Fe4Rh5Zn in P4/mmm, (110) surface, 8.4 Å film by HISS => DOS within ~0.2 eV of EF 0.250 states/eV per atom, spin polarization near EF -34.98 %, maximum site-projected spin moment 3.718 μB
K₂S₂O₅ (010) in P2₁/m, 12.3 Å thin film by HSE06 => IP 6.37 eV
La3GeS2 in Immm by MACE-MPA-0 (machine-learned potential) => formation energy from the elements -1.77 eV atom⁻¹
MgHgZnS3 in P3m1 by HISS => computed largest gap near EF 2.332 eV, computed electronic gap between occupied and empty levels 2.332 eV
Ga₂Ru₃Mg₃B in P31m, lead dopant on a magnesium site, 1 out of 9 by PBEsol => DOS within ~0.4 eV of EF 0.445 states/eV per atom
indium antimonide (InSb) in Cmcm by r2SCAN+D4+SOC => DOS within ~0.4 eV of EF 0.374 states/eV per atom
YbPdPb in P-62m, Au substituting for Pd (next to 3 Pb and 6 Yb), 16.7% Au by revTPSS (remark: doubtful) => DOS within ~0.4 eV of EF 0.466 states/eV per atom
AuCs₅P₂ in R3̄m by HSE06 => G_Hill 6.30 GPa, polycrystalline Young's modulus (Hill) 16.85 GPa, C11 28.28 GPa, C12 15.22 GPa, C13 6.84 GPa, C33 40.46 GPa
GaRh₃ (100) in Pmmn, 6.6 Å thin film by HSE06 => computed Eg 0.00 eV
ReB2-type ruthenium diboride (101̄0) in P6₃/mmc, 5.0 Å thin film by r2SCAN => work function Φ 4.94 eV
ScYSi (100) in I4/mmm, 8.3 Å thin film by r2SCAN => γ_surf 1.39 J/m^2
GaB₂P₃ in Imm2 by SevenNet-l3i5 (machine-learned potential) => min. optical phonon freq. at Γ (imag. as negative) 139.2 cm-1
WCu₂O₅ in C2/m, phosphorus dopant on an oxygen site (4-fold site), 1 out of 20 by r2SCAN => lattice parameter along the a axis 9.760 Å, lattice constant b 6.743 Å, lattice parameter c 8.311 Å, average bond length at the dopant site (4 nearest neighbors) 2.203 Å, change in average atomic volume 7.109 %
GaInSe₂ in Pmma by rVV10 => min. optical phonon freq. at Γ (imag. as negative) 13.76 cm-1
SnAg₂S₂Se (100) in Cmc2₁, 12.2 Å thin film by PBEsol => electron affinity 4.51 eV
Sc₄SbTe₃ in C2/m, iodine dopant on a tellurium site (site 1 of 2), 1 out of 18 by r2SCAN+D3(BJ)+SOC (remark: doubtful: it includes the strain energy of another functional's geometry) => ΔE_sub 1.03 eV